Simulation summary

r2SCAN run on ordered Cs0.5Rb0.5Br0.5I0.5 (I4/mmm) (remark: doubtful: it includes the strain energy of another functional's geometry) finished: energy of mixing ΔE_mix (reference states: Cs2BrI and Rb2BrI, both in space group P4/mmm) = 8.183 meV per atom